With r2SCAN meta-GGA, we obtain for a neutral Sb monovacancy (VSb) in Sc6IrSb2 (P31m) (supercell size: 27 atoms) a mean outward shift of the defect site's first shell of neighbours of 0.021 Å and a largest shift of a host atom of 0.219 Å.

With HSE06 hybrid DFT, we obtain for IrPt2Sn4 (R-3m) a calculated band gap of 0.00 eV.